Hf4SnGeSi2O16 [P-4m2], neutral Sn-on-Hf antisite (site 3 of 3), 24-atom cell, from the pure elements by DFT (PBEsol) (remark: doubtful: it includes the strain energy of another functional's geometry) => defect formation energy 6.27 eV
thortveitite (Sc2Si2O7) [C2/m], (110) surface, 10.1 Å film by DFT (LDA) => ionization energy 7.54 eV
(010) Pt3TeSSe4 surface [Cm, monoclinic], 7.6 Å film by DFT (LDA) => density of states within about 0.2 eV of the Fermi level 0.520 states/eV per atom
(100) GaIn4PAs4 surface [I-4m2, tetragonal], 4.2 Å film by hybrid DFT (HSE06) => electron affinity 3.54 eV
Ge7Si5 [P3m1, trigonal], neutral Ge vacancy (VGe) (site 5 of 7), 48-atom cell, Si-rich by MS2 (remark: doubtful: it includes the strain energy of another functional's geometry) => defect formation energy 2.70 eV
(100) o-HfO2 surface [Pca2_1, orthorhombic], 5.3 Å film by DFT (PBE) => mean distance to the nearest neighbour 1.992 Å, distance between the film's outermost nuclei 4.535 Å, shortest distance between two atoms 1.974 Å
Sb2SeTe2 [R3m], sheet, 3 layers by LAK (remark: doubtful) => ionization energy 3.94 eV
GeSiP2 [Cm], sheet, 2 layers by HSE06@PBE (remark: doubtful) => ionization energy 5.18 eV
Sn2CaBaO6 [Fm-3m, cubic] by DFT (r2SCAN) => volume 13.6 Å³/atom
(100) In5PAs4 surface [I-4m2, tetragonal], 8.6 Å film by DFT (PBEsol) => theoretical band gap 0.89 eV
MoCrB8 [P-1] by DFT (PBEsol) => lattice constant a 2.891 Å, lattice constant b 3.985 Å, lattice constant c 7.402 Å, density 4.952 g/cm³, mean distance to the nearest neighbour 1.826 Å, mean distance from Cr to its 12 nearest neighbours 2.184 Å
SrCo2As2 [I4/mmm] by DFT (PBEsol) => density of states within about 0.2 eV of the Fermi level 0.701 states/eV per atom, spin polarisation near the Fermi level 27.28 %, largest spin moment on one atom 0.445 μB
(11-20) Al2NP surface [P3m1, trigonal], 3.5 Å film by DFT (PBEsol) => surface energy 0.50 J/m2
(001) Al2Ni surface [Immm, orthorhombic], 4.0 Å film by DFT (r2SCAN) (remark: doubtful: it includes the strain energy of another functional's geometry) => surface energy 1.73 J/m2
Pt4TeSSe6 [Pm, monoclinic] by DFT (LDA) => volume 20.2 Å³/atom
(110) MgO surface [Fm-3m, cubic], 8.9 Å film by DFT (PBEsol) => electron affinity 2.61 eV; vs lab value: MgO (Fm-3m): electron affinity 1 eV
Y2GaInN4 [P-42m, tetragonal], neutral In-on-Ga antisite (InGa), 32-atom cell by PBE0@PBE => theoretical widest gap near the Fermi level 2.266 eV, theoretical gap between filled and empty levels 2.266 eV
Zn3MgTe4 [P-43m, cubic] by PBE+D3 => volume 30.3 Å³/atom
(001) scheelite-type AgO4I surface, 8.8 Å film by DFT (LDA) => surface energy 0.53 J/m2
beta-GaS [P63/mmc], sheet, 1 layer by r²SCAN+D3(BJ) (remark: doubtful) => hole mass (harmonic mean over directions) 3.660 m_e
W9Ga2Si16 [P1], far pair by PET-MAD-S 1.6 (machine-learned potential) => interaction energy of the pair (negative for attraction) 0.088 eV
MoZrS4 [P-6m2, hexagonal], Se-on-S substitution (SeS) (next to 3 Mo), 1 in 16 by LAK (remark: doubtful: it includes the strain energy of another functional's geometry) => substitution energy 0.24 eV
Ta2NbP3 [Amm2], (010) surface, 4.9 Å film by DFT (r2SCAN) => theoretical band gap 0.00 eV
(010) ZrHfS4 surface [P2_1/c, monoclinic], 9.4 Å film by DFT (PBEsol) => electron affinity 5.64 eV